* Sr2PbTiO6 (I4/m): GGA-PBEsol D_calc 6.649 g/cm3, average distance from each atom to its closest neighbor 2.100 angstrom, a-axis lattice constant 5.655 angstrom, lattice constant c 8.220 angstrom, min. NN distance for Pb 2.144 angstrom